Calculated properties

* amorphous Si<sub>3</sub>N<sub>4</sub> surface with 4.3 NH<sub>2</sub> nm⁻² and 4.3 NH nm⁻², reaction [C4H10N]H* + Ru(EtCp)2 → [C4H10N]Ru(EtCp)* + EtCpH (Ru(EtCp)2 = bis(ethylcyclopentadienyl)ruthenium) at a full inhibitor layer of butylamine (bound by BuNH2 → C4H11N*; 1.7 per nm²), less one molecule per cell,, 10 Pa gas pressure, 1.16 nm² cell: transition-state theory on rev-vdW-DF2//r2SCAN+rVV10 (remark: not checked against measurements; from a constrained structure, not a true saddle; its edge-sharing tetrahedra may be unusually reactive; one patch of a glass that a learned potential made; the slab has a lower form; with estimated vibrations) log10 of the forward rate constant from the adsorbed state (s⁻¹) at 250 °C -32.0
* surface reaction CH<sub>3</sub>C(C)O(ads) + O(ads) → CH<sub>2</sub>C(C)O(ads) + OH(ads) on Mo(110): harmonic transition-state theory on r2SCAN+rVV10//rev-vdW-DF2 (remark: the same calculation in rev-vdW-DF2 missed its lab check on barriers) log10 of the site-normalized forward rate constant in s⁻¹ at unit coverages, 200 °C -2.6, log10 of the site-normalized forward rate constant in s⁻¹ at unit coverages, 300 °C 0.0, log10 of the site-normalized forward rate constant in s⁻¹ at unit coverages, 400 °C 1.9, log10 of the backward rate constant in site⁻¹ s⁻¹ at 300 °C and unit coverages 7.8
* methylated amorphous SiO<sub>2</sub> with 2.8 Si-CH<sub>3</sub>/nm² and 1.4 OH/nm² (model of SiOCH), reaction O-[C4H12NSi]* + Ru(acac)3 → O-Ru(acac)2* + [C4H12NSi]acac (Ru(acac)3 = tris(acetylacetonato)ruthenium) at a full inhibitor layer of bis(dimethylamino)dimethylsilane (bound by SiMe2(NMe2)2 + H* → SiC4H12N* + C2H7N; 0.7 per nm²), simulation cell cross-section 1.45 nm²: r2SCAN+rVV10 (remark: not checked against measurements; a higher saddle may lie on the way; one patch of a glass that a learned potential made; the slab may have a lower form) apparent activation energy relative to the separated reactants 2.49 eV
* Co adatom on Cu(100): transition-state theory on r2SCAN+rVV10 (remark: this method missed its lab check on barriers; the prefactor is assumed, and may be tenfold off) Γ<sub>ex</sub> per path for adatom exchange with a surface atom at 25 °C 0.00061 s⁻¹, Γ<sub>ex</sub> per path for adatom exchange with a surface atom at 100 °C 0.91 s⁻¹, Γ<sub>ex</sub> per path for adatom exchange with a surface atom at 250 °C 3800 s⁻¹, Γ<sub>ex</sub> per path for adatom exchange with a surface atom at 400 °C 380000 s⁻¹
* a-InGaZnO<sub>4</sub> at a low density of 4.75 g/cm³, Ga atom (neighbours O at 1.83, 1.84, 1.85 and 1.87 Å; nearest metal Ga at 3.18 Å), defect-free, melt-quenched sample 5: r2SCAN ΔSCF (remark: not checked against measurements; a learned potential made the glass) ΔBE(Ga 2p) relative to the Ga mean in the defect-free film -0.05 eV
* the reaction AlBr3* → AlBr2* + Br* on Al-terminated γ-TiAl(110): harmonic transition-state theory on r2SCAN+rVV10//rev-vdW-DF2 (remark: the same calculation in rev-vdW-DF2 missed its lab check on barriers; the slab's lower magnetic state isn't used) log10(k<sub>f</sub>/s⁻¹) at 200 °C 11.5, log10(k<sub>f</sub>/s⁻¹) at 300 °C 11.7, log10(k<sub>f</sub>/s⁻¹) at 400 °C 11.8, log10 of the backward rate constant in site⁻¹ s⁻¹ at 300 °C and unit coverages 11.8, base-10 logarithm of the reactive sticking coefficient at 300 °C 0.0
* h-BN on monolayer WSe2, mean line of the regular B atoms inside the h-BN in a stack: PBEsol on HSE06+D3(BJ) geometries (remark: one small model of the interface) σ(ΔE<sub>B</sub>) over atoms for B 1s (initial state) 0.00 eV
* amorphous HfO2 with 6.7 OH per nm², reaction CH3O3S* + H2O → MeSO3H + OH* at a full inhibitor layer of methanesulfonic acid (bound by MeSO3H + OH* → CH3SO3* + H2O; 4.2 per nm²), 1.19 nm² cell, gas at 10 Pa: transition-state theory on rev-vdW-DF2//r2SCAN+rVV10 (remark: r2SCAN+rVV10 missed its lab check on layers' densities and losses; a higher saddle may lie on the way; an upper limit; one patch of a glass that a learned potential made) Arrhenius activation energy of the reaction from the adsorbed state at 250 °C 2.40 eV, log10 of the forward rate constant from the adsorbed state (s⁻¹) at 250 °C -10.0, log10 of the reactive sticking probability at 250 °C -19.7
* Si(100)-(2×1), with one H on each dimer atom, surface Si atom (bonded to 3 Si, and to Sn of the adsorbate; level with the adsorbate-free surface's top heavy atom) beside the adsorbed product of the step Si-H* + Sn(NMe2)4 → Si-Sn(NMe2)3* + HNMe2, coverage 0.85 per nm²: r2SCAN+rVV10 (remark: the product may have lower forms) length of the shortest silicon–silicon bond 2.36 Å, longest Si-Si bond distance 2.41 Å, interatomic distance of the Si-Sn bond (substrate to adsorbate) 2.59 Å
* gas-phase dissociative ionization e⁻ + TaMeCl3 → TaCl3⁺ + CH3 + 2 e⁻: CCSD(T)//ωB97X-D3(BJ) (remark: not checked against measurements) thermochemical threshold at 0 K 10.35 eV
* CH<sub>2</sub>C(O)CHC(C)O(ads) → CH<sub>2</sub>C(O)CHCO(ads) + C(ads) on Ru(10-11): optB88-vdW//rev-vdW-DF2 (remark: the same calculation in rev-vdW-DF2 missed its lab check) activation energy from the adsorbed reactant 1.37 eV
* short-circuited W(110)/ZrO<sub>2</sub>(001)/W(110) capacitor with a polar Pca2_1 film, 8 cation layers thick, bcc W strained to match the film, single domain with abrupt interfaces, polarization relative to cubic fluorite: PBEsol with a finer k-mesh on r2SCAN+rVV10 geometries (remark: the same calculation in HSE06 missed its lab check) electron barrier height for polarization directed away from the interface 1.39 eV, E<sub>C</sub> − E<sub>F</sub> at the interface that the polarisation points towards 1.52 eV, hole Schottky barrier height with polarization pointing away from the interface 2.46 eV, Φ<sub>p</sub> (P pointing toward the interface) 2.33 eV